First-principles data

Q: What does r²SCAN give for the cadmium–sulfur complex (Cd$_\text{Ga}$–S$_\text{N}$) in α-gallium nitride (charge 0, atom: S with 3 Ga at 2.22 to 2.23 Å and 1 Cd at 2.42 Å, part of the defect)?
A: The QTAIM atomic charge of S in the ground state is -1.01 e.

Task: estimate the r²SCAN result for S migration by the interstitial mechanism in Ti5Si3 [P63/mcm] (at the highest saddle for diffusion in three dimensions, S next to 2 Si and 5 Ti, host Si displaced off the lattice sites).
Answer: QTAIM atomic charge q(S) -1.80 e and sulfur atomic volume V from Bader partitioning 17.0 Å3

Task: estimate the r2SCAN on r2SCAN+rVV10 geometries result for an S atom (in HNiS; bonded to H and Ni; accepting an H bond from O) of the adsorbed product of the step O-Ni(C5H5)* + H2S → O-Ni(SH)* + CpH (earlier: NiCp2 binds at O-H and loses Cp as CpH) on α-cristobalite SiO2(101) with 4.9 single silanols per nm² (coverage 0.61 per nm²) (remark: the product may have lower forms).
Answer: Q$_{Bader}$ of S (ground state) -0.34 e, Bader charge on core-ionised S, counting the hole's positive charge -0.23 e, ground-state local spin moment of S 0.14 Bohr magnetons, spin magnetic moment localised on the sulfur site with the core-level vacancy present 0.03 Bohr magnetons and extra electrons in the adsorbate's Bader volumes with the core hole relative to the ground state (overestimate of charge transfer) 0.31

Task: estimate the r²SCAN result for interstitial S in Mo2C [Pbcn] (most stable site, S takes a site of C and pushes that atom out, S next to 6 Mo, host C displaced off the lattice sites).
Answer: QTAIM atomic charge q(S) -1.17 e and sulfur atomic volume V from Bader partitioning 13.9 Å3

Task: estimate the r²SCAN result for the sulfur–vacancy complex (S$_\text{P}$–V$_\text{Ga}$) in cubic gallium phosphide (charge -2, atom: S with 3 Ga at 2.35 Å, part of the defect).
Answer: QTAIM atomic charge of S in the ground state -0.81 e

Q: What does r²SCAN give for S migration by the interstitial mechanism in Ti2N [P42/mnm] (at rest S takes a site of N and pushes that atom out, at the highest saddle for diffusion along [001], S next to 8 Ti and 4 N)?
A: The QTAIM atomic charge q(S) is -1.39 e and the sulfur atomic volume V from Bader partitioning is 16.9 Å3.

Q: What does r²SCAN give for the sulfur–sulfur complex (S$_\text{O}$–S$_\text{O}$) in monoclinic hafnium oxide [No. 14] (charge 0, on the O site with 3 Hf at 2.04 to 2.14 Å, atom: S with 5 Hf at 2.39 to 3.25 Å, 7 O at 2.72 to 3.02 Å and 1 S at 2.92 Å, part of the defect)?
A: The QTAIM atomic charge of S in the ground state is -1.12 e.

Task: estimate the r²SCAN result for an added sulfur atom in amorphous Ti$_{37}$Al$_{27}$C$_{36}$ (in one cell, at the highest saddle of the easiest endless path, with nearby atoms Al 2.24, Al 2.25, Al 2.35, Ti 3.14, Ti 3.14, Ti 3.28 Å away) (remark: a learned potential made the glass).
Answer: Bader charge Q$_{B}$ of sulfur -1.73 e, approximate partial volume of S 12.3 Å3 and greatest distance moved by a host atom (one of the aluminum atoms) 1.26 Å